{"compound": "monoclinic Lu2YLa3Se3S3", "space_group": "Cm", "method": "DFT (PBEsol)", "polycrystalline longitudinal sound velocity [km/s]": 4.523, "polycrystalline transverse sound velocity [km/s]": 2.458, "elastic Debye temperature θD [K]": 286.8}